DFT results

[BEEF-vdW] MgZr5Zn4 (P4/mmm, No. 123): mean density of states in a window of roughly ±0.2 eV centred on EF = 0.436 states/eV per atom
[PBEsol] Ir3Si, (101) film, about 11 Å thick, with Ru for the outermost Ir: work function Φ = 5.00 eV
[r²SCAN] Mg2Pt9Ga (P4/mmm, No. 123), neutral Mg monovacancy, 24-atom cell, from the pure elements: E_f = 3.44 eV
[r²SCAN] ScGa5Al2N8 (Cm), Sn substituting for Ga (site 5 of 5), 1 in 10: a-axis length = 21.62 Å, lattice constant b = 3.230 Å, c-axis length = 5.611 Å, mean dopant–neighbour distance over the 4 closest atoms = 2.113 Å, relative variation of the volume per atom = 2.959 %
[r²SCAN] HfNi2Si2(100) surface (P4/nmm, No. 129), 5.5 Å film: mean density of states in a window of roughly ±0.2 eV centred on EF = 0.606 states/eV per atom
[optB86b-vdW] Pd9CuIn2 (P4/mmm), neutral Cu-on-In antisite, 24-atom cell, from the pure elements (remark: doubtful: it includes the strain energy of another functional's geometry): E_f = 1.57 eV
[r²SCAN+SOC] Zr2IrP(001) surface (P2_1/m, No. 11), 14.1 Å film: work function Φ = 2.29 eV
[PBEsol] Sr2PdZn(11-20) surface (R3m, No. 160), 8.8 Å film: mean density of states in a window of roughly ±0.2 eV centred on EF = 0.562 states/eV per atom